Calculated properties

gaseous [Li(NEt2)]2 | PBE0-D3(BJ) | shortest Li-N bond length (center to ligand): 1.917 angstrom | r_max(Li–N), central atom to ligand: 1.943 angstrom | q_IAO of the central Li: 0.80 e | QTAIM charge on the central Li: 0.89 e | distance between the two central atoms: 2.247 angstrom